Simulation summary

Within a mean-field microkinetic model on optB88-vdW//rev-vdW-DF2 (worse than guessing on published processes), Ru growth on Ru(0001) by thermal ALD with sequential pulses of Ru(DMPD)(EtCp) (DER) and N₂O (doses: 10 Pa for 2 s then 100 Pa for 10 s, with 5 s purges, dmpd: 2,4-dimethylpentadienyl) (remark: this model missed its lab check; the model has no sink for the precursor's carbon, so any that stays limits growth; no growth of Ru, with solid C favoured; that may be false, as this functional puts deposition too far uphill) is found to have a net Ru growth per cycle (100 °C) of 0.00 atoms/nm² and a net Ru growth per cycle (200 °C) of 0.00 atoms/nm².